Computed values

Calculations on a F dopant on a Ge site (F(Ge)) in ordered Ge₀.₂₅Si₀.₇₅ (P4̄m2) (atomically ordered alloy) with r2SCAN yield a r_min(F–Si), charge state q = +1 of 1.73 Å, a fluorine displacement from the lattice site in the +1 charge state of 1.17 Å, a r_min(F–Si), charge state q = 0 of 1.66 Å and a fluorine displacement from the lattice site in the 0 charge state of 1.10 Å.